Yb-substituted polar orthorhombic ZrO2 with Yb on 6.25% of cation sites and 1.56% of the O sites vacant to compensate it, stress-free, one Zr30Yb2O63 SQS, monodomain, 1 = long axis, 3 = polarization direction with fluorite as the nonpolar reference / r2SCAN+rVV10 (remark: not checked against measurements) / C11: 361 GPa / C22: 377 GPa / C33: 372 GPa / C23: 126 GPa / C13: 113 GPa / C12: 147 GPa
wurtzite AlN co-doped with In (4.17% of cation sites) and Lu (4.17% of cation sites), unstressed single-domain crystal, disorder represented by a single Al44In2Lu2N48 quasirandom cell / hybrid DFT (HSE06) (remark: not checked against measurements) / C11: 375 GPa / C12: 140 GPa / C13: 113 GPa / C33: 348 GPa / C44: 113 GPa
wurtzite AlN with B on 25% of the cation sites, with the dopants filling adjacent basal planes in turn, stress-free, Al36B12N48 cell, single domain / r2SCAN+rVV10 (remark: not checked against measurements) / C11: 358 GPa / C12: 116 GPa / C13: 116 GPa / C33: 418 GPa / C44: 114 GPa
polar orthorhombic Hf0.25Zr0.75O2 (space group Pca2₁), stress-free, one Zr24Hf8O64 SQS, monodomain, 1 = long axis, 3 = polarization direction with fluorite as the nonpolar reference / hybrid DFT (HSE06) (remark: not checked against measurements) / C11: 363 GPa / C22: 410 GPa / C33: 402 GPa / C23: 132 GPa / C13: 103 GPa / C12: 139 GPa
Mg-doped wurtzite ZnO with Mg on 4.17% of cation sites, unstressed single-domain crystal, disorder represented by a single Zn46Mg2O48 quasirandom cell / DFT (r2SCAN) (remark: not checked against measurements) / C11: 209 GPa / C12: 127 GPa / C13: 112 GPa / C33: 218 GPa / C44: 39 GPa
polar orthorhombic (Pca21) Hf0.5Zr0.5O2 with Al on 12.5% of the cation sites, Ti on 6.25% of the cation sites and compensating vacancies on 3.12% of the O sites, stress-free, one quasi-random Hf13Zr13Al4Ti2O62 cell, single domain, axis 1 the long one and 3 along the polarization as counted from fluorite / DFT (LDA) (remark: not checked against measurements; a more distorted form of the stress-free polar phase is lower) / C11: 277 GPa / C22: 277 GPa / C33: 322 GPa / C23: 92 GPa / C13: 67 GPa / C12: 95 GPa
Sc-substituted polar orthorhombic HfO2 with Sc on 12.5% of cation sites and 3.12% of the O sites vacant to compensate it, stress-free, one Hf28Sc4O62 SQS, monodomain, 1 = long axis, 3 = polarization direction with fluorite as the nonpolar reference / hybrid DFT (HSE06) (remark: not checked against measurements) / C11: 356 GPa / C22: 400 GPa / C33: 400 GPa / C23: 128 GPa / C13: 101 GPa / C12: 136 GPa
wurtzite AlN co-doped with Mg (8.33% of cation sites) and Hf (8.33% of cation sites), film orientation (0001), -2% biaxial strain, single quasi-random Al40Mg4Hf4N48 supercell, mono-domain / DFT (PBEsol) (remark: not checked against measurements) / C11: 360 GPa / C12: 161 GPa / C13: 118 GPa / C33: 332 GPa / C44: 89 GPa
wurtzite GaN with Er on 8.33% of the cation sites, stress-free, one quasi-random Ga44Er4N48 cell, single domain / r2SCAN+rVV10 (remark: not checked against measurements) / C11: 325 GPa / C12: 136 GPa / C13: 110 GPa / C33: 336 GPa / C44: 87 GPa
Sc-substituted polar orthorhombic Hf0.5Zr0.5O2 with Sc on 6.25% of cation sites and 1.56% of the O sites vacant to compensate it, (001)-oriented film, ε = -1% (biaxial), one Hf15Zr15Sc2O63 special quasirandom structure, monodomain, x1 along the long cell axis, x3 along P referenced to fluorite / r2SCAN+rVV10 (remark: not checked against measurements) / C11: 415 GPa / C22: 401 GPa / C33: 409 GPa / C23: 141 GPa / C13: 130 GPa / C12: 177 GPa
polar orthorhombic (Pca21) Hf0.5Zr0.5O2 with Ce on 6.25% of the cation sites, (001) film at -1% biaxial strain, one quasi-random Hf15Zr15Ce2O64 cell, single domain, axis 1 the long one and 3 along the polarization as counted from fluorite / r2SCAN+rVV10 (remark: not checked against measurements) / C11: 417 GPa / C22: 400 GPa / C33: 400 GPa / C23: 142 GPa / C13: 132 GPa / C12: 177 GPa
HfO2, polar orthorhombic Pca21 structure, O sublattice 3.12% vacant with no charge compensation, Hf32O62 cell, single-domain (111) film at +2% equibiaxial strain, index 1 for the long axis and 3 for the direction of polarization with respect to fluorite / DFT (PBEsol) (remark: not checked against measurements) / C11: 323 GPa / C22: 365 GPa / C33: 350 GPa / C23: 111 GPa / C13: 89 GPa / C12: 117 GPa
Be-substituted polar orthorhombic HfO2 with Be on 3.12% of cation sites and 1.56% of the O sites vacant to compensate it, (001)-oriented film, ε = +2% (biaxial), one Hf31BeO63 special quasirandom structure, monodomain, x1 along the long cell axis, x3 along P referenced to fluorite / DFT (r2SCAN) (remark: not checked against measurements) / C11: 197 GPa / C22: 351 GPa / C33: 335 GPa / C23: 96 GPa / C13: 47 GPa / C12: 58 GPa
polar orthorhombic (Pca21) ZrO2 with Yb on 18.8% of the cation sites and compensating vacancies on 4.69% of the O sites, stress-free, one quasi-random Zr26Yb6O61 cell, single domain, axis 1 the long one and 3 along the polarization as counted from fluorite / DFT (LDA) (remark: not checked against measurements; the polar phase is strongly distorted) / C11: 342 GPa / C22: 405 GPa / C33: 380 GPa / C23: 139 GPa / C13: 107 GPa / C12: 141 GPa
La-substituted polar orthorhombic HfO2 with La on 6.25% of cation sites and 1.56% of the O sites vacant to compensate it, (001)-oriented film, ε = +3% (biaxial), one Hf30La2O63 special quasirandom structure, monodomain, x1 along the long cell axis, x3 along P referenced to fluorite / DFT (LDA) (remark: not checked against measurements) / C11: 193 GPa / C22: 333 GPa / C33: 321 GPa / C23: 101 GPa / C13: 60 GPa / C12: 48 GPa
HfO2:Si (Pca2₁, Si on 3.12% of cation sites), stress-free, one Hf31SiO64 SQS, monodomain, 1 = long axis, 3 = polarization direction with fluorite as the nonpolar reference / DFT (LDA) (remark: not checked against measurements) / C11: 388 GPa / C22: 405 GPa / C33: 402 GPa / C23: 142 GPa / C13: 126 GPa / C12: 152 GPa
Sc-doped wurtzite GaN with Sc on 25% of cation sites, filling adjacent (0001) planes one after another, variable-cell relaxation to zero stress, Ga36Sc12N48 supercell, single-domain state / DFT (LDA) (remark: not checked against measurements) / C11: 315 GPa / C12: 126 GPa / C13: 113 GPa / C33: 324 GPa / C44: 50 GPa
polar o-Hf0.5Zr0.5O2 co-doped with cation-site La (3.12%) and anion-site F (1.56%), stress-free, one Zr16Hf15LaO63F SQS, monodomain, 1 = long axis, 3 = polarization direction with fluorite as the nonpolar reference / DFT (PBEsol) (remark: not checked against measurements) / C11: 360 GPa / C22: 378 GPa / C33: 365 GPa / C23: 129 GPa / C13: 112 GPa / C12: 146 GPa
ZrO2, polar orthorhombic Pca21 structure, O sublattice 1.56% vacant with no charge compensation, Zr32O63 cell, single-domain (111) film at 0% equibiaxial strain, index 1 for the long axis and 3 for the direction of polarization with respect to fluorite / DFT (r2SCAN) (remark: not checked against measurements) / C11: 356 GPa / C22: 381 GPa / C33: 364 GPa / C23: 122 GPa / C13: 104 GPa / C12: 138 GPa
wurtzite AlN with Mg on 25% of the cation sites and Zr on 25% of the cation sites, stress-free, one quasi-random Al24Mg12Zr12N48 cell, single domain / DFT (PBEsol) (remark: not checked against measurements) / C11: 253 GPa / C12: 136 GPa / C13: 125 GPa / C33: 141 GPa / C44: 90 GPa
wurtzite AlN co-doped with Mg (16.7% of cation sites) and Ta (8.33% of cation sites), film orientation (0001), +2% biaxial strain, single quasi-random Al36Mg8Ta4N48 supercell, mono-domain / DFT (LDA) (remark: not checked against measurements) / C11: 306 GPa / C12: 118 GPa / C13: 117 GPa / C33: 207 GPa / C44: 109 GPa
Ge-doped polar orthorhombic (Pca2_1) Hf0.5Zr0.5O2 with Ge on 6.25% of the cation sites and uncompensated vacancies on 1.56% of the O sites, stress-free, one Hf15Zr15Ge2O63 SQS, monodomain, 1 = long axis, 3 = polarization direction with fluorite as the nonpolar reference / DFT (r2SCAN) (remark: not checked against measurements) / C11: 325 GPa / C22: 370 GPa / C33: 363 GPa / C23: 121 GPa / C13: 93 GPa / C12: 122 GPa
B-doped wurtzite GaN with B on 16.7% of cation sites, film orientation (0001), -2% biaxial strain, single quasi-random Ga40B8N48 supercell, mono-domain / r2SCAN+rVV10 (remark: not checked against measurements) / C11: 450 GPa / C12: 177 GPa / C13: 111 GPa / C33: 445 GPa / C44: 106 GPa
Al-substituted polar orthorhombic Hf0.5Zr0.5O2 with Al on 6.25% of cation sites and 1.56% of the O sites vacant to compensate it, (111)-oriented film, ε = +1% (biaxial), one Hf15Zr15Al2O63 special quasirandom structure, monodomain, x1 along the long cell axis, x3 along P referenced to fluorite / r2SCAN+rVV10 (remark: not checked against measurements) / C11: 298 GPa / C22: 377 GPa / C33: 391 GPa / C23: 128 GPa / C13: 88 GPa / C12: 113 GPa
Sr-substituted polar orthorhombic ZrO2 with Sr on 3.12% of cation sites and 1.56% of the O sites vacant to compensate it, (001)-oriented film, ε = +1% (biaxial), one Zr31SrO63 special quasirandom structure, monodomain, x1 along the long cell axis, x3 along P referenced to fluorite / DFT (PBEsol) (remark: not checked against measurements) / C11: 303 GPa / C22: 344 GPa / C33: 334 GPa / C23: 111 GPa / C13: 94 GPa / C12: 111 GPa
Er-doped wurtzite GaN with Er on 41.7% of cation sites, unstressed single-domain crystal, disorder represented by a single Ga28Er20N48 quasirandom cell / DFT (r2SCAN) (remark: not checked against measurements) / C11: 224 GPa / C12: 121 GPa / C13: 117 GPa / C33: 192 GPa / C44: 61 GPa
polar orthorhombic (Pca21) Hf0.5Zr0.5O2 with Ba on 3.12% of the cation sites and compensating vacancies on 1.56% of the O sites, (001) film at +2% biaxial strain, one quasi-random Zr16Hf15BaO63 cell, single domain, axis 1 the long one and 3 along the polarization as counted from fluorite / r2SCAN+rVV10 (remark: not checked against measurements) / C11: 239 GPa / C22: 339 GPa / C33: 335 GPa / C23: 100 GPa / C13: 65 GPa / C12: 67 GPa
polar orthorhombic Hf0.5Zr0.5O2 (space group Pca2₁), (101)-oriented film, ε = -2% (biaxial), one Hf16Zr16O64 special quasirandom structure, monodomain, x1 along the long cell axis, x3 along P referenced to fluorite / r2SCAN+rVV10 (remark: not checked against measurements) / C11: 436 GPa / C22: 394 GPa / C33: 391 GPa / C23: 137 GPa / C13: 133 GPa / C12: 185 GPa
Sm-substituted polar orthorhombic ZrO2 with Sm on 6.25% of cation sites and 1.56% of the O sites vacant to compensate it, stress-free, one Zr30Sm2O63 SQS, monodomain, 1 = long axis, 3 = polarization direction with fluorite as the nonpolar reference / DFT (PBEsol) (remark: not checked against measurements) / C11: 341 GPa / C22: 355 GPa / C33: 349 GPa / C23: 121 GPa / C13: 111 GPa / C12: 140 GPa
Sr-substituted polar orthorhombic ZrO2 with Sr on 6.25% of cation sites and 3.12% of the O sites vacant to compensate it, stress-free, one Zr30Sr2O62 SQS, monodomain, 1 = long axis, 3 = polarization direction with fluorite as the nonpolar reference / DFT (LDA) (remark: not checked against measurements) / C11: 358 GPa / C22: 343 GPa / C33: 344 GPa / C23: 119 GPa / C13: 125 GPa / C12: 151 GPa
wurtzite AlN co-doped with Ca (12.5% of cation sites) and Hf (12.5% of cation sites), unstressed single-domain crystal, disorder represented by a single Al36Ca6Hf6N48 quasirandom cell / r2SCAN+rVV10 (remark: not checked against measurements) / C11: 301 GPa / C12: 140 GPa / C13: 118 GPa / C33: 243 GPa / C44: 94 GPa
wurtzite AlN with a Sc cation site fraction of 50% and every dopant column along c fully occupied, variable-cell relaxation to zero stress, Al24Sc24N48 supercell, single-domain state / DFT (LDA) / C11: 292 GPa / C12: 190 GPa / C13: 144 GPa / C33: 117 GPa / C44: 135 GPa